First-principles data

Compound	Space group	System	Theory	Remark	Result
H3 I1 Li4	Pm-3m	-	DFT (PBEsol)	-	Hill-averaged shear modulus GH 19.41 GPa; polycrystalline Young's modulus (Hill) 46.73 GPa; ω_max(Γ) of the simulation cell 611.2 cm-1; VRH Poisson's ratio 0.204; polycrystalline longitudinal elastic wave velocity vl 4.972 km/s; transverse sound velocity vt of the polycrystalline aggregate 3.033 km/s
ordered Sc0.5Al0.5N	P3m1	under biaxial strain of +2.4% in the (0001) plane	DFT (PBEsol)	without LO-TO splitting	highest-frequency Γ mode without LO–TO splitting 640 cm-1
TiMoC	I41md	-	revPBE	doubtful: it includes the strain energy of another functional's geometry	E_f -0.42 eV per atom
CsCl-type CsBr	Pm-3m	pressurized to 8 GPa	DFT (PBEsol)	-	volume 29.6 Å³/atom